Simulation summary

Ag₂CaSiSSe₃ (Cm, monoclinic) was studied in LDA, where its computed lowest direct bandgap equals 1.484 eV.
MgAu₂SiTe₄ (I4̄2m, tetragonal) was studied in PBE0, where its computed lowest direct bandgap equals 1.289 eV.
Within DD-r2SCANH, beta-KrF₂ (P4₂/mnm, tetragonal) (external pressure of 3 GPa) is found to have a computed lowest direct bandgap of 7.679 eV.
Within HSE06, CsAs₄N₃O₆ (P6/mmm, hexagonal) (under +1.8% shear between [11̄00] and [112̄0]) is found to have a computed lowest direct bandgap of 4.464 eV, a strain energy per atom of 0.706 meV/atom and a τ_shear of 0.709 GPa.
BeZn2Se2Te (P3m1) was studied in r2SCAN, where its computed lowest direct bandgap equals 1.250 eV.
Within LDA, ordered In₀.₂Ga₀.₈P₀.₈Sb₀.₂ (Imm2, orthorhombic) (biaxial ε_∥ = +1%, (001) plane) (remark: doubtful: the gap is so narrow that the bands may be crossed or inverted) is found to have a computed lowest direct bandgap of 0.091 eV.
TlCuTiTe3 (P21/m) was studied in mBEEF, where its computed lowest direct bandgap equals 0.295 eV.
Within HSE06, PbGe3Se2Te2 (Fmm2) is found to have a computed lowest direct bandgap of 0.732 eV and a reciprocal of the direction-averaged inverse hole effective mass of 0.153 m_0.
KCdInCl6 (P312) (on the lattice of RbCdInCl6) was studied in DD-r2SCANH, where its computed lowest direct bandgap equals 6.980 eV.
ZrSn₃Se₈ (P3̄m1, trigonal) (under +1.12% shear between [112̄0] and [0001]) was studied in HSE06+D3, where its computed lowest direct bandgap equals 1.010 eV, its strain energy per atom equals 0.083 meV/atom and its τ_shear equals 0.068 GPa.
Rb₂PbCl₄ (C2/m, monoclinic) was studied in RS-DDH, where its computed lowest direct bandgap equals 5.702 eV.
Within GW (G₀W₀@r2SCAN), InSeCl₇ (P1, triclinic) is found to have a computed lowest direct bandgap of 5.330 eV.